First-principles data

The reaction Si2H6(g) + H* → SiH3* + SiH4(g) (exchange with a surface group; the two bonds swap partners) at a surface Ge atom next to Ge on H-covered Si(001)-2×1 (2.36 nm² cell) was studied in r2SCAN+rVV10, where its d_Si-Ge (new bond, final state) equals 2.37 Å.

The reaction Si4H10(g) → Si2H5* + Si2H5* (dissociative adsorption) at two bonded surface atoms (bare Ge and bare Ge) on otherwise H-saturated Ge(110) (1.36 nm² supercell) was studied in r2SCAN+rVV10, where its interatomic distance of the shorter of the two new Si-Ge bonds after the reaction equals 2.40 Å and its length of the longer of the two newly formed Si–Ge bonds in the product equals 2.41 Å.